Computed values

With vdW-DF-cx, we obtain for trigonal Mg2ZrN2 in P-3m1 a net magnetization of 0.00 Bohr magnetons per atom.
With r2SCAN, we obtain for orthorhombic YCoSi in Pnma a maximum local magnetic moment of 1.09 Bohr magnetons, a saturation magnetization of 0.00 T, an absolute value of the spin polarization at E_F of 0.00 % and a magnetic energy difference ΔE = E_other − E_FM (lowest-energy other order) of -40 meV per magnetic atom.
With r²SCAN+rVV10, we obtain for a film of cubic NaCl(110) on orthorhombic SrTa2O6(001), lattice match 3 a separation work of 0.689 J m-2, a shortest interatomic distance across the interface of 2.36 Å and an interface dipole barrier of -0.509 eV.
Calculations on a film of orthorhombic AuSn4(001) on cubic CeO2(111) with r²SCAN+rVV10 yield a shortest interatomic distance across the interface of 2.09 Å and an interface dipole barrier of -0.0973 eV.
Calculations on a cubic FeCo(110) contact to orthorhombic CaZrO3(001) with r²SCAN+rVV10 with HSE06 band edges (remark: this method failed a lab check: a barrier's change between two metals on one substrate) yield an n-type Schottky barrier of 1.37 eV and a p-type Schottky barrier of 4.26 eV.
With r²SCAN+rVV10, we obtain for a film of cubic LiF(100) on cubic ThO2(111) a separation work of 0.529 J m-2, a shortest interatomic distance across the interface of 2.04 Å and an interface dipole barrier of -0.618 eV.
With r²SCAN+rVV10, we obtain for Fm-3m Pt(111) on P63mc AlN(10-10), fit 2 (remark: this method failed a lab check: work of separation) a separation work of 2.51 J m-2.
With r²SCAN+rVV10, we obtain for a film of cubic KBr(100) on tetragonal PrOI(001) a separation work of 0.160 J m-2, a shortest interatomic distance across the interface of 3.83 Å and an interface dipole barrier of -0.00631 eV.